r²SCAN ΔSCF run on amorphous Ga-Zn oxide (Ga:Zn = 1:5), Zn atom (with a share of the trapped electrons; neighbours O at 1.97, 2.12 and 2.18 Å; nearest metal Zn at 2.46 Å; 1.78 Å from the defect) at an O vacancy holding one H (charge -1; as H on metal; the missing O was bonded to 4 Zn; nearest metals Zn at 1.6 Å, Zn at 1.8 Å, Zn at 2.1 Å, Zn at 2.3 Å and Zn at 3.1 Å) (remark: not checked against measurements; a learned potential made the glass; it may ionize in a larger cell; metals trap two of the electrons, and in HSE06 such forms are almost never as stable as charge +1; without the cell's charged background, about 0.2 eV higher per unit of positive charge) finished: core-level Zn 2p binding-energy shift (relative to its element's mean in the defect-free film) = 0.20 eV
r²SCAN ΔSCF run on amorphous 3:2:1 indium-gallium-zinc oxide, Zn atom (neighbours O at 1.97, 1.99 and 2.00 Å; H at 1.71 Å; nearest metal Ga at 3.06 Å; 1.71 Å from the defect) at interstitial H (charge -1; as H on metal; nearest metals Zn at 1.7 Å, In at 1.8 Å, In at 2.6 Å, In at 3.3 Å and Ga at 3.7 Å) (remark: not checked against measurements; a learned potential made the glass; usually not the lowest form at this charge; without the cell's charged background, about 0.2 eV higher per unit of positive charge) finished: core-level Zn 2p binding-energy shift (relative to its element's mean in the defect-free film) = 0.25 eV
r²SCAN ΔSCF on HSE06 geometries run on amorphous SiO2 on amorphous InGaZnO4 (model 2), Zn atom (bonded to 4 O at 1.90 to 2.09 Å; 3.2 Å from the defect's centre; 1.8 Å into the amorphous InGaZnO4 from the interface) at an O vacancy with added F (charge +1; 4.0 Å into the amorphous InGaZnO4 from the interface) in a stack (remark: atoms' shifts narrowly missed their lab check; one small model of the interface; includes a wider rearrangement of the stack; atoms move off their sites) finished: core-level Zn 2p binding-energy shift (relative to the mean line inside the amorphous InGaZnO4 without the defect) = 0.45 eV
LAK ΔSCF on r²SCAN geometries run on amorphous 1:3:2 indium-gallium-zinc oxide, metal with a share of the trapped electrons at an O vacancy (charge 0) (remark: not checked against measurements; a learned potential made the glass; some sites include a lasting rearrangement of the glass) finished: core-level Zn 2p binding-energy shift (relative to its element's mean in the defect-free film, mean over 7 sites where that is Zn) = -0.08 eV, core-level Zn 2p binding-energy shift (relative to its element's mean in the defect-free film, lowest of 7 sites where that is Zn) = -0.42 eV, core-level Zn 2p binding-energy shift (relative to its element's mean in the defect-free film, highest of 7 sites where that is Zn) = 0.22 eV, scatter (1σ) of the core-level Zn 2p binding-energy shift (over 7 sites where that is Zn) = 0.23 eV
r²SCAN ΔSCF run on amorphous In-Zn oxide (In:Zn = 1:2), Zn atom (neighbours O at 1.93, 1.94, 2.01 and 2.05 Å; nearest metal Zn at 2.85 Å; 2.39 Å from the defect) at interstitial H (charge +1; as a hydroxyl; nearest metals Zn at 2.4 Å, Zn at 2.4 Å, Zn at 2.5 Å, Zn at 2.6 Å and In at 2.8 Å) (remark: not checked against measurements; a learned potential made the glass; without the cell's charged background, about 0.2 eV higher per unit of positive charge) finished: core-level Zn 2p binding-energy shift (relative to its element's mean in the defect-free film) = 0.35 eV
LAK ΔSCF on r²SCAN geometries run on amorphous ternary oxide containing indium and zinc in a mole ratio of 1 to 3, Zn atom (with a share of the trapped electrons; neighbours O at 1.94, 2.08 and 2.11 Å; nearest metal Zn at 2.45 Å; 2.38 Å from the defect) at interstitial H (charge -1; as a hydroxyl; nearest metals Zn at 2.4 Å, Zn at 2.4 Å, Zn at 2.7 Å, Zn at 2.8 Å and Zn at 2.9 Å) (remark: not checked against measurements; a learned potential made the glass; it may ionize in a larger cell; metals trap two of the electrons, and in HSE06 such forms are almost never as stable as charge +1; includes a lasting rearrangement of the glass; without the cell's charged background, about 0.2 eV higher per unit of positive charge) finished: core-level Zn 2p binding-energy shift (relative to its element's mean in the defect-free film) = -0.18 eV
HSE06 ΔSCF on r²SCAN geometries run on amorphous 2:3:1 indium-gallium-zinc oxide, nearest metal to an H on metal at interstitial H (charge -1) (remark: not checked against measurements; a learned potential made the glass; without the cell's charged background, about 0.2 eV higher per unit of positive charge; some sites include a lasting rearrangement of the glass; most sites probably have a lower form) finished: core-level Zn 2p binding-energy shift (relative to its element's mean in the defect-free film, mean over 6 sites where that is Zn) = -0.02 eV, core-level Zn 2p binding-energy shift (relative to its element's mean in the defect-free film, lowest of 6 sites where that is Zn) = -0.35 eV, core-level Zn 2p binding-energy shift (relative to its element's mean in the defect-free film, highest of 6 sites where that is Zn) = 0.70 eV, core-level Zn 2p binding-energy shift (relative to its element's mean in the defect-free film, mean over the 3 sites where it's bonded to 3 O and 1 H) = 0.24 eV, core-level Zn 2p binding-energy shift (relative to its element's mean in the defect-free film, mean over the 3 sites where it's bonded to 4 O and 1 H) = -0.29 eV
HSE06 ΔSCF on r²SCAN geometries run on amorphous 1:3:6 indium-gallium-zinc oxide, Zn atom (neighbours O at 1.86, 1.95 and 2.05 Å; H at 1.67 Å; nearest metal Zn at 2.72 Å; 1.67 Å from the defect) at interstitial H (charge -1; as H on metal; nearest metals Zn at 1.7 Å, Ga at 1.9 Å, Zn at 2.1 Å, Ga at 2.4 Å and Zn at 2.9 Å) (remark: not checked against measurements; a learned potential made the glass; usually not the lowest form at this charge; without the cell's charged background, about 0.2 eV higher per unit of positive charge) finished: core-level Zn 2p binding-energy shift (relative to its element's mean in the defect-free film) = -0.10 eV
HSE06 ΔSCF on r²SCAN geometries run on amorphous In-Zn oxide (In:Zn = 2:1), Zn atom (neighbours O at 1.94, 1.95 and 1.99 Å; H at 1.80 Å; nearest metal Zn at 2.92 Å; 1.8 Å from the defect) at an O vacancy holding one H (charge -1; as H on metal; the missing O was bonded to 2 In and 2 Zn; nearest metals Zn at 1.8 Å, In at 1.8 Å, Zn at 2.3 Å, In at 2.3 Å and Zn at 3.3 Å) (remark: not checked against measurements; a learned potential made the glass; the structure isn't a minimum in HSE06; it may ionize in a larger cell; metals trap two of the electrons, and in HSE06 such forms are almost never as stable as charge +1; without the cell's charged background, about 0.2 eV higher per unit of positive charge) finished: core-level Zn 2p binding-energy shift (relative to its element's mean in the defect-free film) = 0.09 eV
LAK ΔSCF on r²SCAN geometries run on amorphous In-Ga-Zn oxide (In:Ga:Zn = 2:1:3), Zn atom (with a share of the trapped electrons; neighbours O at 1.93, 2.00 and 2.01 Å; nearest metal In at 2.52 Å; 1.86 Å from the defect) at an O vacancy (charge 0; the missing O was bonded to 3 In and 1 Zn; nearest metals In at 1.7 Å, Zn at 1.9 Å, In at 2.5 Å, In at 2.6 Å and In at 3.2 Å) (remark: not checked against measurements; a learned potential made the glass; includes a lasting rearrangement of the glass) finished: core-level Zn 2p binding-energy shift (relative to its element's mean in the defect-free film) = -0.08 eV
HSE06 ΔSCF on r²SCAN geometries run on amorphous 1:1:2 indium-gallium-zinc oxide, Zn atom (with a share of the trapped electrons; neighbours O at 1.96, 2.01 and 2.10 Å; nearest metal In at 2.75 Å; 1.94 Å from the defect) at an O vacancy with one H 4.3 Å away (charge -1; as H on metal; the missing O was bonded to 2 In and 2 Zn; the metals nearest to the vacant site are In at 1.7 Å, Zn at 1.9 Å, Zn at 2.0 Å, Zn at 2.6 Å and Zn at 3.3 Å) (remark: not checked against measurements; a learned potential made the glass; it may ionize in a larger cell; metals trap two of the electrons, and in HSE06 such forms are almost never as stable as charge +1; includes a lasting rearrangement of the glass; without the cell's charged background, about 0.2 eV higher per unit of positive charge) finished: core-level Zn 2p binding-energy shift (relative to its element's mean in the defect-free film) = -0.24 eV
r²SCAN ΔSCF run on amorphous ternary oxide containing gallium and zinc in a mole ratio of 1 to 1, Zn atom (neighbours O at 1.93, 1.95 and 2.06 Å; H at 1.61 Å; nearest metal Zn at 2.58 Å; 1.61 Å from the defect) at an O vacancy holding two H (charge 0; as two H on metals; the missing O was bonded to 2 Ga and 1 Zn; nearest metals Ga at 1.7 Å, Ga at 2.9 Å, Ga at 3.1 Å, Zn at 3.6 Å and Ga at 3.7 Å) (remark: not checked against measurements; a learned potential made the glass; includes a lasting rearrangement of the glass) finished: core-level Zn 2p binding-energy shift (relative to its element's mean in the defect-free film) = -0.01 eV
PBEsol ΔSCF on HSE06 geometries run on amorphous InGaZn₄O₇ with an amorphous Al₂O₃ overlayer, Zn atom (bonded to 4 O at 1.98 to 2.22 Å; 2.5 Å from the defect's centre; 1.2 Å into the amorphous Al2O3 from the interface) at N on O's site with added H (charge +5; spin moment 1 μB; 1.1 Å into the amorphous InGaZn4O7 from the interface) in a stack (remark: atoms' shifts narrowly missed their lab check; one small model of the interface; the mean of any spin-split line; includes a wider rearrangement of the stack; atoms move off their sites) finished: core-level Zn 2p binding-energy shift (relative to the same atom without the defect) = 1.89 eV
r²SCAN ΔSCF run on amorphous 10:1:1 indium-gallium-zinc oxide, metal atom (of those within 4 Å) whose 1s level changes most at an O vacancy (charge +2) (remark: not checked against measurements; a learned potential made the glass; without the cell's charged background, about 0.2 eV higher per unit of positive charge; some sites aren't minima in HSE06; some sites include a lasting rearrangement of the glass) finished: core-level Zn 2p binding-energy shift (relative to its element's mean in the defect-free film, lowest of 5 sites where that is Zn) = 0.04 eV, core-level Zn 2p binding-energy shift (relative to its element's mean in the defect-free film, highest of 5 sites where that is Zn) = 0.63 eV
LAK ΔSCF on r²SCAN geometries run on amorphous In-Zn oxide (In:Zn = 1:5), metal with a share of the trapped electrons at an O vacancy holding one H (charge -1; with two electrons trapped on metals) (remark: not checked against measurements; a learned potential made the glass; without the cell's charged background, about 0.2 eV higher per unit of positive charge; most sites may ionize in a larger cell; some sites include a lasting rearrangement of the glass; most sites are probably less stable than at charge +1) finished: core-level Zn 2p binding-energy shift (relative to its element's mean in the defect-free film, mean over the 4 sites where it's bonded to 2 O) = 0.31 eV, core-level Zn 2p binding-energy shift (relative to its element's mean in the defect-free film, mean over the 4 sites where it's bonded to 2 O and 1 H) = 0.50 eV, core-level Zn 2p binding-energy shift (relative to its element's mean in the defect-free film, mean over the 13 sites where it's bonded to 3 O) = -0.06 eV
LAK ΔSCF on r²SCAN geometries run on amorphous 3:1:2 indium-gallium-zinc oxide, Zn atom (neighbours O at 1.94, 2.04 and 2.06 Å; H at 1.62 Å; nearest metal In at 3.02 Å; 1.62 Å from the defect) at an O vacancy holding one H (charge -1; as H on metal; the missing O was bonded to 1 In, 1 Ga and 2 Zn; nearest metals Ga at 2.0 Å, Zn at 2.1 Å, Zn at 2.1 Å, In at 2.5 Å and Ga at 3.3 Å) (remark: not checked against measurements; a learned potential made the glass; it may ionize in a larger cell; metals trap two of the electrons, and in HSE06 such forms are almost never as stable as charge +1; without the cell's charged background, about 0.2 eV higher per unit of positive charge) finished: core-level Zn 2p binding-energy shift (relative to its element's mean in the defect-free film) = 0.09 eV